DFT results

With LDA on r²SCAN+rVV10 geometries, we obtain for La in place of Hf paired with a vacancy of O at the 180° domain wall on (110) in polar orthorhombic (Pca21) Hf0.5Zr0.5O2 (with the tetragonal pattern reversed and the polar layers in register, cations ordered in planes that alternate along c, charge +1, defect at (0, 0, 0) and (0.25, -0.25, 0.25) of the non-polar parent's cell, 3-fold O site, one defect per 74 Å² of wall, wall moving with oxygen crossing the cation plane) (remark: not checked against measurements; the defect changes its form as the wall passes; a layer can be half reversed, so the wall's places are only nominal; depends on the cell's width; a well on the path isn't counted; uncorrected for its images' field, which can attract the wall) an overall barrier to wall passage through the defect, lower-barrier direction of 1.229 eV and an overall activation energy for the domain wall to cross the defect, harder direction of 1.229 eV.